First-principles data

PET-MAD-S 1.6 (machine-learned potential) run on Si6GeSn5 [P3m1] finished: enthalpy of formation = 0.1 eV atom⁻¹
MACE-MPA-0+D3(BJ) (machine-learned potential) run on ScInS2 [R-3m] (remark: without LO-TO splitting) finished: highest Γ-point phonon frequency = 345 1/cm
PBEsol run on MnSnF6 [Fm-3m] (remark: not the ground state) finished: enthalpy of formation = -2.4 eV atom⁻¹
N12 run on Mg4PdAg [P4/mmm] finished: atomic volume = 18 Å^3/atom
r2SCAN+rVV10 run on CaIrRuGe2 [I-4m2] finished: mean density of states in a window of roughly ±0.2 eV centred on E_F = 0.460 states/eV per atom
vdW-DF run on Sr2Au2Zn3Si3 [C2] finished: computed energy gap = 0.0 eV
HSE12s run on Sc4InSiC2 [P-6m2] finished: mean density of states in a window of roughly ±0.2 eV centred on E_F = 0.226 states/eV per atom
PBEsol+DMFT run on Ca4ZnCuO6 [C2/m] finished: computed energy gap = 2.0 eV
SevenNet-l3i5 (machine-learned potential) run on CuCdScS3 [Cm] finished: B_0 = 59 GPa
r2SCAN+D3(BJ) run on Bi2P2Te4IBr3 [Cm] finished: enthalpy of formation = -0.3 eV atom⁻¹
PBEsol run on Bi2Pd [C2/m] finished: computed energy gap = 0.0 eV; vs lab value: Bi2Pd (phase not stated): band gap = 0 eV (a metal, no gap)
r2SCAN run on GaBAsSb [Pmm2], under an applied pressure of 6 GPa finished: maximum distance from Sb to its first-shell neighbors = 2.513 angstrom, volume change = -6.223 %
r2SCAN+SOC run on MgZn2CdTe4 [Pm] finished: enthalpy of formation = -0.7 eV atom⁻¹
PET-OMat-S (machine-learned potential) run on ScAu4 [I4/m] (remark: without LO-TO splitting) finished: highest Γ-point phonon frequency = 204 1/cm
r2SCAN run on Zn2STe [R3m] finished: ρ = 5.037 g/cm3, mean distance to the closest neighbouring atom = 2.435 angstrom, lattice parameter a = 4.078 angstrom, unit cell dimension c = 39.89 angstrom, Zn-site bond length averaged over the 4 nearest neighbours = 2.501 angstrom
PBEsol run on A15 Nb3Si, +3% (001) biaxial strain finished: mean density of states in a window of roughly ±0.2 eV centred on E_F = 1.303 states/eV per atom, strain-induced change in total energy = 31.14 meV/atom, average in-plane stress (tensile positive) = 9.808 GPa
HSE06 run on tetragonal Pt2Si, under uniaxial strain of +2% in the [001] direction finished: mean density of states in a window of roughly ±0.2 eV centred on E_F = 0.200 states/eV per atom, Fermi-surface average of v_F = 13.05 10⁵ m/s, strain-induced change in total energy = 3.329 meV/atom, uniaxial stress (tension positive) = 3.622 GPa
LDA run on 1T-VSe2 [P-3m1] (remark: doubtful) finished: lowest ω_opt(Γ) (< 0 if imaginary) = 153.5 1/cm
r2SCAN run on AgHgBi2As2 [Pm] finished: lowest ω_opt(Γ) (< 0 if imaginary) = 43.39 1/cm
r2SCAN run on CdZn3Se2Te2 [Pm], -2.4% (010) biaxial strain finished: atomic volume = 26 Å^3/atom
HSE06 run on Ag2Ga2S3Te [C2] finished: computed lowest direct band-gap energy E_dir = 1.902 eV
MACE-MPA-0 (machine-learned potential) run on tiemannite (HgSe), under uniaxial strain of -0.5% in the [111] direction finished: strain-induced change in total energy = 0.129 meV/atom, uniaxial stress (tension positive) = -0.264 GPa
r2SCAN run on KNi2Se2 [I4/mmm] finished: product of resistivity and electron mean free path along the c direction = 30.07 10⁻¹⁶ Ω m²
LDA run on Zr3Ga [Pm-3n], constrained to the Ti3Ga lattice finished: mean density of states in a window of roughly ±0.2 eV centred on E_F = 0.900 states/eV per atom
MS-PBEl run on CsKSbF6 [P3m1] (remark: doubtful: it relaxed to a cell whose proportions differ from the given one's by over 8%) finished: mean density of states in a window of roughly ±0.2 eV centred on E_F = 0.516 states/eV per atom
PBEsol+DMFT run on La2Ni2Al [Immm] finished: largest lasting magnetic moment of any d shell in the paramagnetic regime = 0.054 μB, highest instantaneous on-site magnetic moment of the d electrons = 1.008 μB, quasiparticle mass renormalisation = 1.149
N12 run on SrRhGe2Si [I4mm] finished: mean density of states in a window of roughly ±0.2 eV centred on E_F = 0.358 states/eV per atom
DD-r2SCANH run on 2H-WS2, under uniaxial strain of +2.25% in the [11-20] direction finished: computed energy gap = 1.5 eV; vs lab value: unstrained WS2 (2H, P63/mmc): band gap = 1.4 eV (bulk, indirect)
HSE06 run on Mg4Co3PtSb4 [P-43m] finished: mean density of states in a window of roughly ±0.4 eV centred on E_F = 0.525 states/eV per atom, ω_max(Γ) of the simulation cell = 297.8 1/cm, E_mix (ref. MgCoSb and MgPtSb, both F-43m) = 1.077 meV/atom
PBEsol run on Zn3PdAg [C2/c], on the lattice of Ni3PdAg finished: computed energy gap = 0.0 eV
sX-LDA run on NaLi2LaP2 [P-3m1] finished: computed lowest direct band-gap energy E_dir = 1.307 eV
PBEsol run on GaAl2NP2 [P3m1], +0.5% (0001) biaxial strain (remark: without LO-TO splitting) finished: highest Γ-point phonon frequency = 572 1/cm